| crystal | case | method | remark | result |
|---|---|---|---|---|
| O⁻ + Ga channel in DEA to gaseous GaO | - | ωB97M-V//ωB97X-D3(BJ) | not checked against measurements | minimum energy thermochemically required for the reaction at 0 K 2.55 eV |
| gas-phase dissociative ionization e⁻ + B(iPr)Cl2 → BCl2 + iPr⁺ + 2 e⁻ | - | PBE0-D3(BJ)//ωB97X-D3(BJ) | not checked against measurements | minimum energy thermochemically required for the reaction at 0 K 11.41 eV |
| an O vacancy holding two H in amorphous In-Ga-Zn oxide (In:Ga:Zn = 1:2:1) | - | DFT (r2SCAN) | a learned potential made the glass; not checked against measurements | s.d. among sites of the barrier for the easiest single hop taking two metal-bound hydrogen atoms to one metal-bound hydrogen atom and an OH group (defect charge 0) 0.22 eV; σ of the lowest single-hop Em over sites (H transfer from metal to metal, charge 0) 0.44 eV |
| underdense amorphous InGaZnO4 of density 4.75 g/cm³ | O atom (neighbours Ga at 1.82 Å (which has 4 O), Zn at 1.94 Å (4 O), In at 2.04 Å (4 O)), no defects, quench #2 | DFT (r2SCAN) | not checked against measurements; a learned potential made the glass | initial-state oxygen 1s core-electron binding energy minus its mean value in the film without defects -0.23 eV |
| surface reaction N2H4* → NH2NH* + H* over Rh(111) in the presence of 1.9 adsorbed acac groups per nm² | 1.57 nm² cell, acac: acetylacetonate | optB88-vdW//rev-vdW-DF2 | the same calculation in rev-vdW-DF2 missed its lab check on clean surfaces' barriers; the barrier may be too high, as the path starts above the reactants' lowest state; the clean surface's cell may differ in width | ETS(covered) − ETS(clean), both relative to the gas phase -0.05 eV |
| gas-phase dissociative ionization e⁻ + SiI(OMe) → Si(OMe) + I⁺ + 2 e⁻ | - | r²SCAN-D4//ωB97X-D3(BJ) | not checked against measurements | minimum energy thermochemically required for the reaction at 0 K 13.55 eV |
| P in place of one Nb atom 1.2 Å below the Si-terminated NbSi2(10-12) surface | P relaxes off the site | BEEF-vdW on rescaled rev-vdW-DF2 geometries | the same calculation in rev-vdW-DF2 missed its lab check on pure metals; reference state: metastable, as a structure with a displaced host atom lies lower | E_seg (vs. equivalent site 4.1 Å deep, negative when this site is preferred) -2.02 eV |
| AlI3 adsorbed on the Al/Ni-terminated (110) surface of NiAl precovered with Al at 12.8 nm⁻² | A = 0.94 nm² | r²SCAN+rVV10//rev-vdW-DF2 | the same calculation in rev-vdW-DF2 missed its lab check on clean surfaces; it may split as it lands | change in adsorption energy relative to the clean surface (positive = weaker binding) 0.41 eV |